{"formula": "MgZnSSe", "sg": "Cc", "xc": "PET-OMAD-S (machine-learned potential)", "alloy formation enthalpy from the I-42d parent compounds Mg2SSe and Zn2SSe [meV atom⁻¹]": 9.600}